With r2SCAN meta-GGA, we obtain for NbNi6Zn5 (P2/m) an elastic constant (C11) of 291 GPa, an elastic constant (C12) of 148 GPa, an elastic constant (C13) of 80.2 GPa, an elastic constant (C22) of 241 GPa, an elastic constant (C23) of 136 GPa and an elastic constant (C33) of 309 GPa.
With r2SCAN meta-GGA, we obtain for Mg2ScPN4 (Pmn21) a shear modulus of 73.7 GPa, a Young's modulus of 191 GPa, a Poisson ratio of 0.29, a density of 3.20 g/cm³, a hydrostatic bulk modulus of 152 GPa and a universal anisotropy index of 0.24.
With r2SCAN meta-GGA, we obtain for Ag$_{5}$Ca$_{2}$Zn (Cmcm) a resistivity times mean free path along worst axis of 27.5 ×10⁻¹⁶ Ω m².
Calculations on HfPt2Cu (P4/mmm) with r2SCAN meta-GGA yield a colour CIELAB (L*) of 77, a colour CIELAB (a*) of -5, a colour CIELAB (b*) of 2 and a colour CIELAB (C*) of 5.
With r2SCAN meta-GGA, we obtain for Ge$_{3}$Lu$_{3}$Ni$_{2}$ (Cmcm) a unscreened plasma energy of free electrons of 2.76 eV, a least unscreened plasma energy over polarisations of 2.18 eV, a lowest plasmon of 16.31 eV, a sunlight absorbed by an opaque piece of 49 %, a daylight through a 10 nm film of 29 % and a width of hyperbolic range of 0.00 eV.
Calculations on AgK$_{4}$Np$_{3}$O$_{12}$ (Im$\bar{3}$m) with r2SCAN meta-GGA yield a nearest neighbours (Np–O) of 1.87 Å, a nearest neighbours (Ag–O) of 2.41 Å and a nearest neighbours (K–O) of 3.03 Å.
With r2SCAN meta-GGA, we obtain for Al$_{5}$Au$_{3}$Sr$_{2}$ (Ibam) a states at the Fermi level per eV per atom of its element (Sr 4d) of 0.48, a states at the Fermi level per eV per atom of its element (Au 5d) of 0.088 and a states at the Fermi level per eV per atom of its element (Al 3p) of 0.42.
With r2SCAN meta-GGA, we obtain for La6In5Bi (Immm) a unscreened plasma energy of free electrons of 3.25 eV, a least unscreened plasma energy over polarisations of 2.83 eV, a lowest plasmon of 11.69 eV, a plasmonic quality −ε1/ε2 at 633 nm of 0.21, a sunlight absorbed by an opaque piece of 42 % and a daylight through a 10 nm film of 24 %.